First-principles data

Crystal	Symmetry	Case	Method	Computed Eg [eV]
ZrMoSi	Pnma	-0.75% biaxial strain in the (001) plane	GGA-PBEsol	0.00
titanium zirconium ruthenium nitride Ti2ZrRuN4	P-6m2	at 9 GPa	GGA-PBEsol	0.00
In3PAsSb	Pm	-1% biaxial strain in the (001) plane	mBJ	0.23
lutetium copper sulfide Lu2Cu2S5	P4_2/m	-	HSE	0.00